{"formula": "rhombohedral ordered In₀.₅Ga₀.₅S₀.₇₅Se₀.₂₅", "sg": "R3m", "case": "biaxially strained by -1% in the (0001) plane", "xc": "rVV10", "lowest optical phonon frequency at Γ (imaginary shown as negative) [cm-1]": 20.13}
{"formula": "GeTeH2", "sg": "Cm", "xc": "vdW-DF3-opt2", "theoretical electronic band gap [eV]": 1.64}
{"formula": "orthorhombic Ag₂HgGeSe₂Te₂", "sg": "Fmm2", "case": "-1.5% [100] uniaxial strain", "xc": "r2SCAN+D3(BJ)-ATM", "cell volume per atom [Å3/atom]": 28.9}
{"formula": "trigonal TiVTaS₆", "sg": "P3m1", "case": "lattice fixed to that of TiSnTaS₆", "xc": "PBEsol+DMFT", "maximum long-time d-shell magnetic moment in the paramagnetic phase [μ_B]": 1.204, "largest instantaneous d-shell magnetic moment [μ_B]": 2.042, "ratio of the quasiparticle effective mass to the band mass": 2.008}
{"formula": "trigonal ZnNbF₆", "sg": "P312", "xc": "PBEsol", "cell volume per atom [Å3/atom]": 12.9}
{"formula": "WPt2In", "sg": "P4/mmm", "xc": "r2SCAN", "ρλ along the c-axis [10⁻¹⁶ Ω m²]": 10.74}
{"formula": "orthorhombic TaV₅", "sg": "Cmmm", "xc": "MACE-MPA-0 (machine-learned potential)", "formation enthalpy [eV per atom]": 0.04}
{"formula": "hexagonal V₄InC₂Sb", "sg": "P6̄m2", "xc": "r2SCAN", "bulk resistivity at room temperature [micro-ohm cm]": 51.8}